First-principles data

A surface Pd atom (bonded to 9 Pd, and to F of the adsorbate; level with the adsorbate-free surface's top heavy atom; one of 6 alike) beside reacted F2 (split into 2 × F (on Pd)) on Pd(111) (clean surface) (coverage 0.95 × 10¹⁴ cm⁻²) was studied in r²SCAN ΔSCF on r²SCAN+rVV10 geometries (remark: its lab check passed, but had no case like this; other products may be lower), where its core-level Pd 3d5/2 binding energy (from the Fermi level, calibrated to one measured line) equals 334.80 eV, its core-level Pd 3d5/2 binding-energy shift (relative to the substrate's own line) equals -0.29 eV, its initial-state part of the Pd 3d5/2 shift (relative to the substrate's own line) equals -0.26 eV and its final-state (screening) part of the Pd 3d5/2 shift (relative to the substrate's own line) equals -0.03 eV.